First-principles data

Formula	Symmetry	Theory	Result
hexagonal SnAuHf4N2	P-6m2, hexagonal	HSE06 hybrid DFT	calculated E_gap 0.0 eV
TaVWMo	Cmmm	r2SCAN meta-GGA	N(E) within ~0.4 eV of EF 0.791 states/eV per atom